With DD-r²SCAN, we obtain for a Ni atom occupying a Hf lattice site in monoclinic hafnium oxide (P2$_{1}$/c) (total spin moment of 2 μB in the +2 charge state and 1 μB in the +1 charge state) (remark: the same atoms are lower as another defect; the carrier changes its orbital on the way; the host also self-traps holes; from an extrapolated curve; such barriers missed their lab check, and real ones can be far lower) a classical barrier for hole capture at charge state +1 (configuration-coordinate diagram) of 0.03 eV and a Marcus barrier height for hole trapping at the defect with charge +1 of 0.02 eV.